DFT results

- Ag3PS3 (space group R3c): optB88-vdW calculated band gap 1.26 eV
- CdHgSSe (space group R3m, rhombohedral), +1.6% uniaxial strain along [0001]: DFT (PBEsol) volume per atom 27.0 A^3/atom
- CaCr2PAs (space group P3m1, trigonal), at 4 GPa: DFT (PBE) average DOS within approximately ±0.2 eV of the Fermi level 0.852 states/eV per atom, spin polarization near the Fermi level 0.81 %, maximum site-projected spin moment 2.334 μB
- Cs2Zn3N2S (space group P6/mmm, hexagonal): PET-OMat-S (machine-learned potential) GH 9.58 GPa, Hill-averaged Young's modulus 25.74 GPa, C11 85.13 GPa, C12 67.42 GPa, C13 2.02 GPa, C33 21.34 GPa